First-principles data

* gaseous tetramethoxygermane (Ge(OMe)4), O atom (bonded to C and Ge; one of 4 alike), isolated molecule: HSE06 ΔSCF on r²SCAN+rVV10 geometries E_B(O 1s) (E_vac = 0, calibrated to one experimental line) 537.85 eV, oxygen 1s core-electron binding energy shift (ΔCEBE) from O bonded to 2 H in gaseous H2O -2.05 eV
* gaseous AlEt2Cl, name: chlorodiethylaluminium: binary-encounter-Bethe (BEB) theory on Hartree-Fock orbitals with an ωB97M-V threshold (remark: not checked against measurements) electron-impact total ionization cross section (TICS) at 70 eV 17.2 Å², electron-impact total ionization cross section (TICS) at 100 eV 16.5 Å², electron-impact total ionization cross section (TICS) at 200 eV 12.8 Å², electron-impact total ionization cross section (TICS) at 500 eV 7.36 Å², electron-impact total ionization cross section (TICS) at 1000 eV 4.42 Å²
* the reaction CH2C* → CHC* + H* on Si-terminated C54-TiSi2(111): rev-vdW-DF2 (remark: this method missed its lab check) transition-state energy relative to the adsorbed reactant 1.06 eV
* CCCCC* dissociation to CCC* + C2* on CoSi2(111)-Si: harmonic transition-state theory on RPBE//rev-vdW-DF2 (remark: the surface itself rearranges) log10 of the forward rate constant in s⁻¹ at 200 °C -2.3, log10 of the forward rate constant in s⁻¹ at 300 °C 0.5, log10 of the forward rate constant in s⁻¹ at 400 °C 2.5, 300 °C reverse rate constant per site at unit coverages, log10(k/s⁻¹) 7.4
* the gas-phase dissociative electron attachment e⁻ + CoEt(CO)3 → Co(CO)3 + C2H5⁻: B2GP-PLYP-D3(BJ)//ωB97X-D3(BJ) (remark: not checked against measurements; the double hybrid and the other functionals disagree; spin-contaminated) 0 K thermochemical threshold energy 3.83 eV
* the reaction H2O* + Cl* → HCl* + OH* on Al/Rh-terminated RhAl(110): rev-vdW-DF2 breaking O-H bond distance at the TS 2.53 Å, H-Cl bond length in the transition state (forming bond) 1.31 Å, magnitude of the imaginary frequency at the transition state in the rigid-slab approximation 267 1/cm, Bader charge on the adsorbate in the transition state (net) -0.82 e, E_ZPE(TS) − E_ZPE(IS) -0.14 eV
* amorphous In-Ga-Zn oxide (In:Ga:Zn = 2:2:1), 14 Zn atoms, defect-free, quenched sample 6: r²SCAN (remark: not checked against measurements; a learned potential made the glass) standard deviation of the initial-state Zn 1s core-level shift across atoms 0.32 eV, most negative deviation of the initial-state zinc 1s binding energy from its mean -0.57 eV, ΔBE_max(Zn 1s) (initial-state approximation, referenced to the site average) 0.53 eV
* Si(110) with H termination away from the reaction site, reaction Ge2H6(g) → Ge2H5* + H* (dissociative adsorption) at two bonded surface atoms (bare Si and bare Si), surface supercell of 1.25 nm²: transition-state theory on HSE06-D3(BJ)//r²SCAN+rVV10 with a ωB97M-V cluster correction (remark: r2SCAN+rVV10 missed its lab check on barriers) log10 of the rate constant in s⁻¹ from the adsorbed state at 800 °C 9.9, log10 of the rate constant in s⁻¹ from the adsorbed state at 1000 °C 10.3
* amorphous Al2O3 surface with an OH density of 7.2 nm⁻², reaction [C2H5O]* + MoO2Cl2 → Cl* + [C2H5O]MoO2Cl at a full inhibitor layer of ethanol (bound by EtOH + OH* → C2H5O* + H2O; 5.4 per nm²), less one molecule per cell,, 1.11 nm² supercell, gas pressure 10 Pa: transition-state theory on rev-vdW-DF2//r²SCAN+rVV10 (remark: not checked against measurements; one patch of a glass that a learned potential made; the slab has a lower form; with estimated vibrations) log₁₀ of the net reaction rate per surface site (s⁻¹) at 250 °C, side reactions ignored 2.0, log₁₀ of the net reaction rate per surface site (s⁻¹) at 400 °C, side reactions ignored 1.3, log₁₀ of the net reaction rate per surface site (s⁻¹) at 550 °C, side reactions ignored 0.9
* bare Ir(111), N atom (bonded to 2 C and Hf, and to Ir of the surface; one of 3 alike) of intact adsorbed HfCp(NMe2)3, coverage 0.98 per nm²: r²SCAN+rVV10 d(N–C) 1.47 Å, d(N–Hf) 2.16 Å, adsorbate–substrate bond distance d(N–Ir) 2.19 Å, z − z(top heavy atom of the adsorbate-free surface) 2.4 Å
* transition state in the aqueous cleavage of the Ge-H bond of GeH(GeH3)2-H (a cluster model of germanium) by water, 6 further explicit waters, in pure water, direct path with no adduct; at this point: Ge-O forms, Ge-H breaks and H transfer: B3LYP-D4/C-PCM Ge(central)–H(leaving) bond length 2.134 Å, absolute value of the imaginary frequency 397 1/cm, Ge···O distance for the bond being formed 2.091 Å, angle between the incoming and leaving groups at the reaction center 171 °
* B1 MgO with 4 substitutional Be on the Mg sublattice per 16-formula-unit supercell, one quasi-random cell, (111) film clamped to the lattice of TiN, space group P1, pseudocubic axes a ≤ b ≤ c, single domain at 0 K and fixed strain: r²SCAN+rVV10 with PBEsol's Born charges and ε∞ (remark: this method missed its lab check; for one orientation of the dopants; r2SCAN+rVV10 misses the rise in permittivity seen in real (Be,Mg)O films) lowest principal static k-value 9.15, median eigenvalue of the static permittivity tensor ε_s 9.66, largest principal static dielectric constant 11.3
* 3C polytype of SiC (F-43m) with arsenic substituting for 6.25% of the silicon at a dopant density of 3.0×10²¹ cm⁻³, non-SOC calculation, ordered array of neutral impurities, host at its undoped r2SCAN lattice constants: HSE06 on r²SCAN geometries (remark: this method missed its lab check) calculated ΔE_g (undoped host, same electron density, jellium background) -0.108 eV, m*_opt (undoped host + jellium, same electron concentration) 0.392 m_e, unscreened plasma energy E_p of the undoped host with an equal conduction-electron density on a uniform positive background 3.26 eV
* amorphous In-Ga oxide (In:Ga = 3:1), In atom (bonded to 6 O; 3.97 Å from the defect) at interstitial H (charge -1; as H on metal; nearest metals In at 1.8 Å, In at 1.9 Å, Ga at 2.8 Å, Ga at 3.0 Å and Ga at 3.7 Å): HSE06 on r²SCAN geometries (remark: such values missed their lab check, which had only other elements; a learned potential made the glass; usually not the lowest form at this charge) indium-115 quadrupolar coupling C_Q -149 MHz
* InGaZnO4 (amorphous, low density, 5.24 g/cm³), O atom (bonded to 1 In, 1 Ga and 1 Zn; to 2 In and 1 Zn without the defect; 1.66 Å from the defect) at an O vacancy (charge +2; the missing O was bonded to 1 In, 1 Ga and 1 Zn; nearest metals Ga at 2.1 Å, In at 2.4 Å, Zn at 2.4 Å, Zn at 2.8 Å and In at 3.2 Å): LAK on r²SCAN geometries (remark: such values missed their lab check; a learned potential made the glass) nuclear quadrupole coupling constant C_Q of ¹⁷O 4.15 MHz
* post-reaction complex in the gas-phase reaction of MoOF4 with Si(NH2)3 to give MoOF3 and SiF(NH2)3, doublet; second reactant: a molecular model of a K centre, which is a threefold Si with an unpaired electron; surface modeled: silicon nitride: ωB97X-D3(BJ) α minus β electron population on the first reactant's atoms 0.98
* aqueous conversion of [Ti(OH)4(H2O)2] (distorted octahedral, singlet) to [Ti(OH)4] (tetrahedral, singlet), stoichiometry completed with H₂O(l): ωB97M-V/SMD//B3LYP-D4 with no outer waters (remark: not checked against measurements) standard Gibbs free energy change at 25 °C -23.2 kJ/mol
* HfO2/SiO2/Si0.75Ge0.25(001) (channel strained to Si), O atom (bonded to 1 Si at 1.61 Å and 1 Hf at 2.01 Å with an angle of 141°; 0.1 Å into the amorphous SiO2 from the SiO2/HfO2 interface nearest the channel's lower face) in a stack: HSE06 (remark: one small model of the interface; the alloy is an ordered stand-in) q_IAO(O) in the ground state -0.88 e
* the aqueous equilibrium [NbO(OH)3(H2O)2] + H2O2 ⇌ [NbO(O2)(OH)(H2O)3] + H2O, ligand, in any protonation state: peroxide: PBE0-D3(BJ)/SMD//B3LYP-D4 with no outer waters (remark: not checked against measurements, and ωB97M-V/SMD's mean absolute error on binding constants is 8.1 log units) log K at 25 °C 2.8
* gas-phase ligand exchange MoH2Cp2 + Al(CH3)2Cl → MoHCp2Cl + AlH(CH3)2: ωB97X-D3(BJ) r(Mo–H) of the reacting bond in the first reactant 1.67 Å, Mo–H Mayer bond order in the first reactant (reacting bond) 0.84, Hirshfeld atomic charge on molybdenum in reactant 1 0.35 e, second reactant's reacting Al–Cl bond length 2.11 Å, Al-Cl Mayer BO (reacting bond, reactant 2) 1.14, q_Hirshfeld(Al) in reactant 2 0.58 e
* polar orthorhombic (Pca21) HfO2 with Ti on 25% of the cation sites, stress-free, one quasi-random Hf24Ti8O64 cell, uniform polarization reversal with the polar and spacer layers swapping roles: r²SCAN+rVV10 V‡ per cation site 33.35 Å^3, calculated band gap E_g (at the transition state) 3.41 eV
* tetragonal CuAl2 in I4/mcm, randomly placed Al vacancies, Al-site fraction 4%, overall site fraction 2.9/100: r²SCAN on PBEsol geometries approximate Cu share of the projected DOS at the Fermi level 56 %, approximate Al share of the projected DOS at the Fermi level 44 %
* the C54 TiSi2(001) / one sheet of graphene / bcc Mo(110) junction, listed from the bottom up, matched at 7:28:21 surface cells, strained by up to 2.9%, each crystal's close-packed rows turned from the last one's by 7° then 4°, with a the shortest axis and c the longest, taking the sheet's zigzag rows: r²SCAN+rVV10 (remark: an idealized interface) interlayer spacing (between the graphene and the upper Mo) 2.42 Å, shortest C-Mo distance (between the graphene and the upper Mo) 2.22 Å
* *Al(CH3)3 + *TaF5 → *Al(CH3)3F + *TaF4 on Al-terminated Al3Ta(110): harmonic transition-state theory on r²SCAN+rVV10//rev-vdW-DF2 (remark: the same calculation in rev-vdW-DF2 missed its lab check on barriers; further bonds break past the saddle) log10 k_fwd (s⁻¹ per site, unit coverages) at 200 °C -7.0, log10 k_fwd (s⁻¹ per site, unit coverages) at 300 °C -3.3, log10 k_fwd (s⁻¹ per site, unit coverages) at 400 °C -0.6, 300 °C reverse rate constant per site at unit coverages, log10(k/s⁻¹) -4.5